At the PBE0-D3(BJ)//ωB97X-D3(BJ) level, the InBr + Br channel of gas-phase InBr$_2$ dissociation (remark: not checked against measurements) shows a bond dissociation energy (BDE) at 0 K of 1.54 eV.
At the PBE0-D3(BJ)//ωB97X-D3(BJ) level, the gas-phase fragmentation of Rh(CO) into atomic rhodium and CO (remark: not checked against measurements; a ground state's spin is unsure; an atom's spin-orbit lowering may be too small) shows a bond dissociation energy (BDE) at 0 K of 2.19 eV.
At the r²SCAN-D4//ωB97X-D3(BJ) level, the SnHF + F channel of gas-phase SnHF$_2$ dissociation (remark: not checked against measurements) shows a bond dissociation energy (BDE) at 0 K of 3.70 eV.
At the ωB97M-V//ωB97X-D3(BJ) level, the loss of NCO from SiH$_3$(NCO) to give SiH$_3$ in the gas phase (remark: not checked against measurements) shows a bond dissociation energy (BDE) at 0 K of 4.99 eV.